DFT results

revPBE0 gives ZnAl2SnN4 (zinc aluminum tin nitride) in No. 82 (on the lattice of ZnGa2SnN4) a calculated smallest valence-to-conduction band gap at the same k-point of 3.457 eV. r²SCAN+D3(BJ)-ATM gives Hf2ZnN (hafnium zinc nitride) in No. 166 an electronic DOS in a window of about ±0.2 eV centered on the Fermi energy of 0.348 states/eV per atom and a Fermi-surface average of vF of 4.970 10⁵ m/s. PET-OMat-S (machine-learned potential) predicts that SnGe4SiN8 in No. 160 has a ΔHf of -0.03 eV per atom. vdW-DF3-opt1 predicts that RbPbSbBr4Cl2 in C2 has a RbPbSbCl6–RbPbSbBr6 mixing energy (P312 endmembers as reference) of -0.654 meV atom⁻¹. HSE06 predicts that LiNbIrTl in F-43m has a calculated band gap of 1.35 eV. PBEsol gives BaSe2 in C2/c a calculated band gap of 0.42 eV. r²SCAN gives Sc3N in R-3c a ΔHf of -0.97 eV per atom. N12 predicts that NiAlGe (nickel aluminum germanide) in No. 216 (at 8 GPa) has an electronic DOS in a window of about ±0.2 eV centered on the Fermi energy of 0.307 states/eV per atom and a Fermi-surface average of vF of 9.690 10⁵ m/s. HSE06 gives Li2La4Pd3Pt3 intermetallic in No. 139 an electronic DOS in a window of about ±0.4 eV centered on the Fermi energy of 0.340 states/eV per atom. r²SCAN gives BaAs3 in P21/c a volume of 29.2 Å3/atom. PBEsol gives Nb2Ru6B (niobium ruthenium boride) in No. 225 a B0 of 297 GPa. AM05 predicts that β1-Cu3Al in Fm-3m (+2% uniaxial strain along [001]) has a calculated band gap of 0.00 eV. MACE-MPA-0 (machine-learned potential) predicts that Ti4ZnInC2 (titanium zinc indium carbide) in No. 187 (remark: without LO-TO splitting) has a highest Γ-point phonon frequency of 521 cm-1. PBEsol predicts that LiMgTlO3 in Imm2 has an elastic Debye temperature θD of 385.0 K. r²SCAN gives SrRuPb2O6 in R-3 a density ρ of 7.851 g/cm³, a mean nearest-neighbour distance of 2.097 Å, an a of 6.136 Å, a lattice parameter c of 13.60 Å and an average distance from the Sr site to its 6 nearest neighbors of 2.471 Å. SCAN gives Pb2Si3C4Ge in R3m (at 6 GPa) an electronic DOS in a window of about ±0.2 eV centered on the Fermi energy of 0.103 states/eV per atom. r²SCAN gives SrCa4O5 in C2/m (-1.6% biaxial strain in the (001) plane) a largest Ca–ligand distance in the first coordination shell of 2.503 Å and a lattice strain Δd/d0 of the (001) planes of 0.955 %. r²SCAN gives InAl4P4As in R3m (remark: without LO-TO splitting) a highest Γ-point phonon frequency of 471 cm-1. LDA gives Ca3Sn2PbSe6 (calcium tin lead selenide) in No. 12 a ΔHf of -1.36 eV per atom. r²SCAN predicts that Tl2SBr3Cl3 in No. 42 (remark: doubtful) has an orientationally averaged effective hole mass (harmonic average) of 1.671 m0. r²SCAN gives MgPt2Zn3 intermetallic in No. 65 a volume of 16.1 Å3/atom. PBEsol gives TaNbWSi6 (tantalum niobium tungsten silicide) in No. 42 a lowest q = 0 optical phonon frequency ν_opt (minus sign if imaginary) of 119.4 cm-1, an EPC constant λ of 0.230 and a mean free path le of conduction electrons at 300 K of 13.78 nm. r²SCAN gives TaW2CN2 in Amm2 a volume of 10.5 Å3/atom. PBEsol gives CsLiZnS2 (cesium lithium zinc sulfide) in No. 15 an isotropic aggregate VS of 2.067 km s⁻¹ and an elastic Debye temperature θD of 242.8 K.